{"compound": "m-HfO2", "system": "magnesium–fluorine defect pair (Mg_Hf–F_O), charge 0, spin 1/2, on the O site with 3 Hf at a mean 2.08 Å, about C1 symmetry, nucleus: Hf with 7 O at 2.04 to 2.23 Å, 2.23 Å from the atom with the most spin", "method": "HSE06", "remark": "this charge is never the stable one", "spin density integrated over the atom's Voronoi cell [electrons]": -0.012, "site-projected net spin of p character (PAW sphere) [electrons]": -0.001, "atomic d spin population ρ_d (PAW sphere) [electrons]": -0.012}
{"compound": "gas-phase reaction Cu(hfac)(CNMe) → Cu(hfac) + CNMe", "system": "CNMe: methyl isocyanide, hfac: hexafluoroacetylacetonato", "method": "a collision-limit estimate on PBE0-D3(BJ)", "remark": "not checked against measurements", "upper bound on log10(k∞/s⁻¹) at 200 °C": -4.1, "upper bound on log10(k∞/s⁻¹) at 300 °C": -0.3, "upper bound on log10(k∞/s⁻¹) at 400 °C": 2.3}